| compound | case | functional | remark | result |
|---|---|---|---|---|
| InGaZnO₄ in a low-density amorphous state at 5.53 g/cm³ | O atom (bonded to 3 In and 1 Zn at 2.01 to 2.32 Å), melt-quench model no. 5, without defects | r²SCAN | such values missed their lab check; a learned potential made the glass | quadrupole coupling C_Q of ¹⁷O -2.38 MHz; field-gradient asymmetry η 0.54 |
| amorphous oxide with a metal composition of In:Ga:Zn = 2:1:1 | O atom (bonded to 2 In and 2 Zn; 3.61 Å from the defect) at interstitial H (charge -1; as H on metal; nearest metals Zn at 1.7 Å, In at 1.9 Å, In at 2.6 Å, Zn at 2.7 Å and In at 3.0 Å) | LAK on r²SCAN geometries | such values missed their lab check; a learned potential made the glass; usually not the lowest form at this charge | quadrupole coupling C_Q of ¹⁷O 3.04 MHz |
| amorphous oxide with a metal composition of In:Ga:Zn = 1:1:4 | O atom (bonded to 4 Zn; 3.87 Å from the defect) at interstitial H (charge -1; as H on metal; nearest metals Ga at 1.6 Å, Zn at 2.6 Å, Zn at 2.9 Å, Zn at 3.0 Å and Zn at 3.0 Å) | r²SCAN | such values missed their lab check; a learned potential made the glass; usually not the lowest form at this charge | quadrupole coupling C_Q of ¹⁷O 3.90 MHz; field-gradient asymmetry η 0.69 |
| amorphous In-Ga-Zn oxide (In:Ga:Zn = 1:2:1) | O atom (bonded to 2 Ga and 1 Zn; 3.55 Å from the defect) at an O vacancy (charge +2; the missing O was bonded to 1 In and 2 Ga; nearest metals Ga at 2.0 Å, In at 2.4 Å, Ga at 2.6 Å, Zn at 2.6 Å and In at 3.2 Å) | r²SCAN | such values missed their lab check; a learned potential made the glass; includes a lasting rearrangement of the glass | quadrupole coupling C_Q of ¹⁷O 5.22 MHz; field-gradient asymmetry η 0.45 |
| amorphous indium zinc oxide with an atomic In:Zn ratio of 1:5 | O atom (bonded to 1 In and 3 Zn; 3.27 Å from the defect) at an O vacancy (charge +2; the missing O was bonded to 4 Zn; nearest metals Zn at 2.1 Å, Zn at 2.5 Å, Zn at 2.6 Å, Zn at 2.7 Å and Zn at 3.7 Å) | r²SCAN | such values missed their lab check; a learned potential made the glass; includes a lasting rearrangement of the glass | quadrupole coupling C_Q of ¹⁷O 3.35 MHz; field-gradient asymmetry η 0.53 |
| amorphous-phase In₂O₃ | O atom (bonded to 4 In at 2.06 to 2.45 Å) (the higher in coupling of 2 such), melt-quench model no. 2, without defects | LAK on r²SCAN geometries | such values missed their lab check; a learned potential made the glass | quadrupole coupling C_Q of ¹⁷O 2.74 MHz |
| amorphous In-Ga-Zn oxide (In:Ga:Zn = 3:2:1) | O atom (bonded to 1 In, 2 Ga and 1 Zn; 2.13 Å from the defect) at interstitial H (charge -1; as H on metal; nearest metals In at 1.7 Å, In at 2.0 Å, Ga at 2.6 Å, Ga at 2.7 Å and Ga at 3.5 Å) | HSE06 on r²SCAN geometries | such values missed their lab check; a learned potential made the glass; usually not the lowest form at this charge | quadrupole coupling C_Q of ¹⁷O -3.59 MHz |
| amorphous In-Ga-Zn oxide (In:Ga:Zn = 1:3:2) | O atom (bonded to 2 Ga and 1 Zn; 3.49 Å from the defect) at interstitial H (charge +1; as a hydroxyl; nearest metals Zn at 2.5 Å, In at 2.5 Å, Ga at 2.5 Å, Zn at 2.6 Å and In at 2.7 Å) | HSE06 on r²SCAN geometries | such values missed their lab check; a learned potential made the glass | quadrupole coupling C_Q of ¹⁷O 3.63 MHz |
| amorphous In-Ga-Zn oxide (In:Ga:Zn = 2:2:1) | O atom (bonded to 4 In; 3.94 Å from the defect) at interstitial H (charge -1; as a hydroxyl; nearest metals Ga at 2.6 Å, In at 2.6 Å, Ga at 2.6 Å, In at 2.7 Å and Ga at 3.1 Å) | HSE06 on r²SCAN geometries | such values missed their lab check; a learned potential made the glass; it may ionize in a larger cell; metals trap two of the electrons, and in HSE06 such forms are almost never as stable as charge +1; the sign means little, as η is near 1 | quadrupole coupling C_Q of ¹⁷O 2.20 MHz |
| amorphous indium zinc oxide with an atomic In:Zn ratio of 2:1 | O atom (of a hydroxyl; neighbours Zn at 2.14 Å (which has 5 O), In at 2.17 Å (6 O), In at 2.22 Å (6 O); H at 0.980 Å; 0.98 Å from the defect) at interstitial H (charge +1; as a hydroxyl; nearest metals In at 2.6 Å, In at 2.6 Å, Zn at 2.7 Å, Zn at 2.8 Å and Zn at 3.0 Å) | r²SCAN | such values missed their lab check; a learned potential made the glass; includes a lasting rearrangement of the glass | quadrupole coupling C_Q of ¹⁷O -5.33 MHz; field-gradient asymmetry η 0.61 |
| amorphous In-Ga-Zn oxide (In:Ga:Zn = 1:1:2) | O atom (bonded to 3 Ga; 2.86 Å from the defect) at an O vacancy (charge +2; the missing O was bonded to 1 In and 2 Ga; nearest metals In at 2.2 Å, Ga at 3.0 Å, Ga at 3.0 Å, Zn at 3.1 Å and Ga at 3.4 Å) | HSE06 on r²SCAN geometries | such values missed their lab check; a learned potential made the glass | quadrupole coupling C_Q of ¹⁷O 5.76 MHz |
| amorphous gallium zinc oxide with an atomic Ga:Zn ratio of 5:1 | O atom (bonded to 1 Ga and 2 Zn; 3.29 Å from the defect) at an O vacancy holding one H (charge +1; as H on metal; the missing O was bonded to 2 Ga and 1 Zn; nearest metals Ga at 1.9 Å, Ga at 2.0 Å, Ga at 3.2 Å, Ga at 3.3 Å and Zn at 3.5 Å) | r²SCAN | such values missed their lab check; a learned potential made the glass; the sign means little, as η is near 1 | quadrupole coupling C_Q of ¹⁷O -5.40 MHz; field-gradient asymmetry η 0.95 |
| amorphous oxide with a metal composition of In:Ga:Zn = 4:1:1 | O atom (bonded to 3 In and 1 Zn at 2.06 to 2.39 Å), melt-quench model no. 2, without defects | r²SCAN with semicore states | such values missed their lab check; a learned potential made the glass | quadrupole coupling C_Q of ¹⁷O 3.05 MHz |
| amorphous oxide with a metal composition of In:Ga:Zn = 10:1:1 | O atom (bonded to 4 In; 2.88 Å from the defect) at an O vacancy holding one H (charge -1; as H on metal; the missing O was bonded to 4 In; nearest metals In at 2.2 Å, In at 2.2 Å, In at 2.2 Å, In at 2.3 Å and In at 3.6 Å) | r²SCAN | such values missed their lab check; a learned potential made the glass; it may ionize in a larger cell; metals trap two of the electrons, and in HSE06 such forms are almost never as stable as charge +1 | quadrupole coupling C_Q of ¹⁷O -0.64 MHz; field-gradient asymmetry η 0.85 |
| amorphous indium zinc oxide with an atomic In:Zn ratio of 1:2 | O atom (bonded to 1 In and 3 Zn; 2.93 Å from the defect) at an O vacancy (charge +2; the missing O was bonded to 1 In and 3 Zn; nearest metals In at 2.3 Å, Zn at 2.4 Å, Zn at 2.5 Å, Zn at 2.7 Å and Zn at 3.3 Å) | r²SCAN | such values missed their lab check; a learned potential made the glass | quadrupole coupling C_Q of ¹⁷O -2.03 MHz; field-gradient asymmetry η 0.73 |
| amorphous indium zinc oxide with an atomic In:Zn ratio of 1:1 | O atom (bonded to 3 In and 1 Zn; 2.64 Å from the defect) at an O vacancy holding one H (charge -1; as H on metal; the missing O was bonded to 2 In and 1 Zn; nearest metals In at 1.9 Å, Zn at 2.1 Å, In at 2.2 Å, In at 3.2 Å and Zn at 3.6 Å) | r²SCAN | such values missed their lab check; a learned potential made the glass; the structure isn't a minimum in HSE06; it may ionize in a larger cell; metals trap two of the electrons, and in HSE06 such forms are almost never as stable as charge +1 | quadrupole coupling C_Q of ¹⁷O 2.16 MHz; field-gradient asymmetry η 0.31 |
| amorphous oxide with a metal composition of In:Ga:Zn = 2:1:2 | O atom (neighbours Ga at 1.80 Å (which has 4 O), Zn at 1.91 Å (4 O), Zn at 1.94 Å (4 O); 3.54 Å from the defect) at an O vacancy (charge +2; the missing O was bonded to 1 In and 3 Zn; nearest metals Zn at 1.8 Å, Zn at 2.7 Å, In at 3.1 Å, Zn at 3.5 Å and Ga at 3.6 Å) | HSE06 on r²SCAN geometries | such values missed their lab check; a learned potential made the glass; includes a lasting rearrangement of the glass; the sign means little, as η is near 1 | quadrupole coupling C_Q of ¹⁷O -4.79 MHz; field-gradient asymmetry η 0.97 |
| amorphous In-Zn oxide (In:Zn = 1:3) | O atom (bonded to 1 In and 3 Zn at 1.92 to 2.24 Å), defect-free, quenched sample 3 | LAK on r²SCAN geometries | such values missed their lab check; a learned potential made the glass | quadrupole coupling C_Q of ¹⁷O 2.52 MHz |
| amorphous In-Ga-Zn oxide (In:Ga:Zn = 2:1:3) | O atom (bonded to 2 In and 1 Ga; 3.91 Å from the defect) at interstitial H (charge -1; as H on metal; nearest metals Zn at 1.7 Å, In at 2.0 Å, Zn at 3.0 Å, In at 3.0 Å and Zn at 3.5 Å) | HSE06 on r²SCAN geometries | such values missed their lab check; a learned potential made the glass; usually not the lowest form at this charge | quadrupole coupling C_Q of ¹⁷O 5.14 MHz |
| amorphous oxide with a metal composition of In:Ga:Zn = 5:1:6 | O atom (bonded to 2 In and 1 Zn; 3.42 Å from the defect) at interstitial H (charge +1; as a hydroxyl; nearest metals Zn at 2.6 Å, Zn at 2.6 Å, In at 2.6 Å, Zn at 2.8 Å and Zn at 2.8 Å) | r²SCAN | such values missed their lab check; a learned potential made the glass; includes a lasting rearrangement of the glass | quadrupole coupling C_Q of ¹⁷O 4.94 MHz; field-gradient asymmetry η 0.73 |
| amorphous In-Ga-Zn oxide (In:Ga:Zn = 1:4:1) | O atom (bonded to 2 In and 2 Ga; 2.49 Å from the defect) at an O vacancy holding one H (charge -1; as H on metal; the missing O was bonded to 1 In and 2 Ga; nearest metals Ga at 1.4 Å, In at 1.9 Å, Ga at 2.1 Å, In at 3.4 Å and Ga at 3.5 Å) | LAK on r²SCAN geometries | such values missed their lab check; a learned potential made the glass; metals trap two of the electrons, and in HSE06 such forms are almost never as stable as charge +1; the sign means little, as η is near 1 | quadrupole coupling C_Q of ¹⁷O 2.43 MHz |
| amorphous In-Ga-Zn oxide (In:Ga:Zn = 5:1:3) | O atom (bonded to 4 In and 1 Zn; to 3 In and 1 Zn without the defect; 3.00 Å from the defect) at interstitial H (charge -1; as H on metal; nearest metals In at 1.8 Å, Ga at 2.0 Å, Ga at 2.6 Å, Zn at 2.8 Å and In at 3.4 Å) | HSE06 on r²SCAN geometries | such values missed their lab check; a learned potential made the glass; usually not the lowest form at this charge | quadrupole coupling C_Q of ¹⁷O 3.42 MHz |
| amorphous oxide with a metal composition of In:Ga:Zn = 3:1:2 | O atom (bonded to 3 In; 3.34 Å from the defect) at an O vacancy (charge 0; the missing O was bonded to 2 In and 1 Ga; nearest metals In at 1.7 Å, In at 1.9 Å, Ga at 2.3 Å, In at 3.3 Å and In at 3.7 Å) | LAK on r²SCAN geometries | such values missed their lab check; a learned potential made the glass; it may ionize in a larger cell | quadrupole coupling C_Q of ¹⁷O 3.69 MHz |
| amorphous gallium zinc oxide with an atomic Ga:Zn ratio of 2:1 | O atom (bonded to 3 Ga; 2.91 Å from the defect) at an O vacancy holding one H (charge -1; as H on metal; the missing O was bonded to 2 Ga and 2 Zn; nearest metals Ga at 1.1 Å, Ga at 1.7 Å, Zn at 2.5 Å, Ga at 3.2 Å and Zn at 3.4 Å) | r²SCAN | such values missed their lab check; a learned potential made the glass; metals trap two of the electrons, and in HSE06 such forms are almost never as stable as charge +1; includes a lasting rearrangement of the glass | quadrupole coupling C_Q of ¹⁷O 4.77 MHz; field-gradient asymmetry η 0.16 |
| amorphous In-Ga oxide (In:Ga = 3:1) | O atom (bonded to 2 In and 1 Ga; 3.09 Å from the defect) at interstitial H (charge -1; as a hydroxyl; nearest metals In at 2.6 Å, In at 2.7 Å, In at 2.8 Å, In at 2.9 Å and In at 3.1 Å) | HSE06 on r²SCAN geometries | such values missed their lab check; a learned potential made the glass; it may ionize in a larger cell; metals trap two of the electrons, and in HSE06 such forms are almost never as stable as charge +1 | quadrupole coupling C_Q of ¹⁷O 4.70 MHz |
| amorphous Ga2O3 | O atom (bonded to 4 Ga at 1.93 to 2.30 Å), defect-free, quenched sample 1 | HSE06 on r²SCAN geometries | such values missed their lab check; a learned potential made the glass | quadrupole coupling C_Q of ¹⁷O -4.14 MHz |
| amorphous gallium zinc oxide with an atomic Ga:Zn ratio of 1:5 | O atom (bonded to 1 Ga and 2 Zn; 3.45 Å from the defect) at an O vacancy holding one H (charge +1; as H on metal; the missing O was bonded to 4 Zn; nearest metals Zn at 1.7 Å, Zn at 2.1 Å, Zn at 2.7 Å, Zn at 2.7 Å and Ga at 3.2 Å) | r²SCAN | such values missed their lab check; a learned potential made the glass | quadrupole coupling C_Q of ¹⁷O 4.84 MHz; field-gradient asymmetry η 0.65 |